Computed values

Calculations on BaSrHf2O6 in Imm2, #44 ([100], [010] shear strain component = +1.12%) with PBEsol (remark: doubtful) yield a direction-averaged hole mass m_h (harmonic mean) of 2.336 m0.
With PBEsol, we obtain for LiNiGaCl6 in P-31c (remark: not the ground state; doubtful) a direction-averaged hole mass m_h (harmonic mean) of 2.558 m0.
With PBEsol, we obtain for GaAlB3N5 in R3m, #160 ((11-20) in-plane biaxial strain of -1.5%) a direction-averaged hole mass m_h (harmonic mean) of 0.985 m0, a total energy per atom referenced to zero strain of 7.513 meV atom⁻¹ and a mean in-plane stress (negative in compression) of -10.21 GPa.
With GFN1-xTB (tight binding), we obtain for ordered WS0.5Se1.5 in C2/m, #12 a direction-averaged hole mass m_h (harmonic mean) of 0.758 m0.
Calculations on ordered Si0.5Ge2.5N4 in Pm, #6 (uniaxial strain ∥ [001]: +1.5%, transverse dimensions constant) with mBJ (remark: doubtful) yield a direction-averaged hole mass m_h (harmonic mean) of 4.956 m0.
Calculations on TiSiC2 in P-4m2, #115 with rVV10 yield a direction-averaged hole mass m_h (harmonic mean) of 1.226 m0.
With PBE+D3(BJ), we obtain for ZnCl2 in R-3m (remark: doubtful) a direction-averaged hole mass m_h (harmonic mean) of 1.762 m0.
Calculations on monoclinic HfO2 in P21/c (+0.75% biaxial strain in the (001) plane) with PBEsol (remark: doubtful) yield a direction-averaged hole mass m_h (harmonic mean) of 2.485 m0.
With PBEsol, we obtain for TaVO5 in Cm, #8 a direction-averaged hole mass m_h (harmonic mean) of 2.184 m0.
With PBEsol, we obtain for YBi2O4Cl in P4/mmm, #123 a direction-averaged hole mass m_h (harmonic mean) of 0.903 m0.
With PBEsol, we obtain for CuAlGeSe4 in I-4, #82 ((100) in-plane biaxial strain of +2%) a direction-averaged hole mass m_h (harmonic mean) of 0.268 m0, a total energy per atom referenced to zero strain of 3.481 meV atom⁻¹ and a mean in-plane stress (negative in compression) of 1.228 GPa.
With LDA, we obtain for trigonal dilithium hexafluorozirconate (remark: doubtful) a direction-averaged hole mass m_h (harmonic mean) of 2.041 m0.